compound	space group	case	method	partial charge on phosphorus from Bader analysis [e]	QTAIM atomic basin volume of P [Å3]
IrO2	P42/mnm, tetragonal	P_{i} center, most stable site, P next to 3 O, host Ir displaced off the lattice sites	DFT (r2SCAN)	2.99	4.6